Computed values

According to GW (G₀W₀@r²SCAN), Ca2NH (Fd-3m, #227) has a computed band gap of 2.9 eV.
According to HSE06, C11H11ClN2O (P21) has a computed band gap of 3.6 eV.
According to HSE06, Sr2ZnSbAs (Cmc21, #36) has a computed band gap of 0.7 eV.
At the r²SCAN level, Zr4PtCu (P4/mmm, #123) shows a computed band gap of 0.0 eV.